First-principles data

When BaPb3-type Al$_{3}$Y is calculated with HSE06 (remark: doubtful: it includes the strain energy of another functional's geometry), the energy relative to the P63/mmc phase is 2.87 meV/atom. We ran BEEF-vdW on rhombohedral AlTi$_{2}$N (R$\bar{3}$m) (remark: doubtful: it includes the strain energy of another functional's geometry) and found that its energy relative to the P63/mmc phase is 61.70 meV/atom. When orthorhombic BN (Fmm2) is calculated with HSE06 (remark: doubtful: it includes the strain energy of another functional's geometry), the energy relative to the P63/mmc phase is 1.02 meV/atom. We ran SevenNet-0 (machine-learned potential) on rock-salt ScSe (Fm$\bar{3}$m) and found that its energy relative to the P63/mmc phase is -21.28 meV/atom. When rhombohedral AlV$_{2}$C (R3m) is calculated with HSE06 (remark: doubtful: it includes the strain energy of another functional's geometry), the energy relative to the P63/mmc phase is 12.96 meV/atom. When Hf2CS (R-3m) is calculated with HSE06 (remark: doubtful: it includes the strain energy of another functional's geometry), the energy relative to the P63/mmc phase is 91.54 meV/atom. When delafossite GaCuO$_{2}$ is calculated with LDA (remark: doubtful: it includes the strain energy of another functional's geometry), the energy relative to the P63/mmc phase is -0.06 meV/atom. When GaSe (P63/mmc) (started as NiAs type) is calculated with HSE06+D3(BJ) (remark: doubtful: it includes the strain energy of another functional's geometry), the energy relative to the P63/mmc phase is 252.7 meV/atom. We ran HSE12s+SOC on rhombohedral InHf$_{2}$N (R3m) (remark: doubtful: it includes the strain energy of another functional's geometry) and found that its energy relative to the P63/mmc phase is 17.60 meV/atom. We ran HISS+SOC on WRu3 (Pmm2) (remark: doubtful: it includes the strain energy of another functional's geometry) and found that its energy relative to the P63/mmc phase is 75.00 meV/atom.